DFT results

Q: What does PBE+U give for LiBa3VO6 [R-3c]?
A: The net magnetization is 0.0 μB/atom.

Measurements on MgMn2O4 (phase not stated) find a saturation moment per atom of 0.029 μB (4.2 K, approximate).
Task: estimate the WC result for MgMn$_{2}$O$_{4}$ [Fddd].
Answer: net magnetization 0.0 μB/atom

Q: What does PBE+U give for Sr3Ga2CrO8 [P21]?
A: The net magnetization is 0.0 μB/atom.

Task: estimate the PBE result for ScNi$_{5}$ [P6/mmm] ((10-10) in-plane biaxial strain of -1.2%).
Answer: net magnetization 0.2 μB/atom